When P63/mmc RhTe(10-11) on R-3m MgCN2(11-20) is calculated with r2SCAN+rVV10 with HSE06 band edges (remark: this method failed a lab check: a barrier's change between two metals on one substrate), the φBn is 2.92 eV and the φBp is 2.11 eV. When a TiSb2 contact to InAs (001) is calculated with r2SCAN with HSE06 band edges (remark: this method failed its lab check), the φBn is -0.41 eV and the φBp is 0.66 eV. When GaN with an Al0.7Ge0.3O1.65 overlayer is calculated with r2SCAN with hybrid band edges (remark: a learned potential made the glass; this method failed a lab check: barrier for electrons), the conduction band offset (Al0.7Ge0.3O1.65 relative to GaN) is 1.857 eV. When a MnPd3 contact to 6H-SiC (000-1) is calculated with r2SCAN with HSE06 band edges (remark: this method failed its lab check), the φBn is 0.87 eV and the φBp is 2.04 eV. When a ZrH contact to GaSb (001) is calculated with r2SCAN with HSE06 band edges (remark: this method failed its lab check), the φBn is 0.44 eV and the φBp is 0.10 eV. When P63/mmc Nd(0001) on I-42m Cu2ZnGeS4(110) is calculated with r2SCAN+rVV10 with HSE06 band edges (remark: this method failed a lab check: a barrier's change between two metals on one substrate; 4f levels left out), the φBn is 0.64 eV and the φBp is 1.02 eV. We ran r2SCAN+rVV10 with HSE06 band edges on the orthorhombic PtSi (101)/tetragonal AgGaS2 (110) interface (remark: this method failed a lab check: a barrier's change between two metals on one substrate) and found that its φBn is 0.86 eV and its φBp is 1.42 eV. When Ce(001) on KMgF3(110) (cubic perovskite structure) is calculated with r2SCAN+rVV10 with HSE06 band edges, the φBn is 2.03 eV.